DFT results

formula	symmetry	method	formation energy [eV/atom]	measured
CdAs2	I4122	r2SCAN meta-GGA	-0.15	formation enthalpy -4.2 kcal/mol (298 K)
La₃NiGa₁₀	Pmmm	r2SCAN+rVV10	-0.67	-